Computed values

hafnium orthosilicate (HfSiO4) (I41/amd), Si–Al defect pair (SiHf–AlSi), charge 0, spin 1/2, about C1 symmetry, nucleus: Si with 4 O at 1.57 to 1.64 Å, 2.77 Å from the atom with the most spin by HSE06 (remark: a lower, rearranged state exists) → N↑ − N↓ in the atom's Voronoi cell -0.004 electrons, s-projected spin magnetization within the atom's PAW sphere -0.002 electrons, local p-channel spin population (PAW-sphere projection) -0.004 electrons, integrated d spin density inside the atomic PAW sphere 0.001 electrons
4H-SiC (P63mc), vanadium (V, which isn't a vacancy) on Si's site next to interstitial H, 4H polytype, charge -1, spin 1/2, on the hexagonal site of Si, about Cs symmetry, nucleus: Si with 4 C at 1.87 to 1.92 Å and 1 H at 1.92 Å, 2.98 Å from the atom with the most spin, mean of 2 alike by HSE06 (remark: a mean over unlike nuclei or directions) → N↑ − N↓ in the atom's Voronoi cell 0.007 electrons, s-projected spin magnetization within the atom's PAW sphere 0.003 electrons, local p-channel spin population (PAW-sphere projection) 0.004 electrons
monoclinic hafnium dioxide (P21/c), Lu–C defect pair (LuHf–CO), charge 0, spin 1/2, on the O site with 3 Hf at a mean 2.08 Å, about C1 symmetry, nucleus: Hf with 6 O at 2.07 to 2.27 Å and 1 C at 2.22 Å, 2.22 Å from the atom with the most spin by DD-PBE0 on HSE06 geometries → N↑ − N↓ in the atom's Voronoi cell 0.014 electrons
gallium(III) nitride (GaN), Mn–B defect pair (MnGa–BGa), charge +2, spin 1, about Cs symmetry, nucleus: Mn with 4 N at 1.69 to 1.85 Å, part of the defect and with the most spin by PBEsol on HSE06 geometries → N↑ − N↓ in the atom's Voronoi cell 1.739 electrons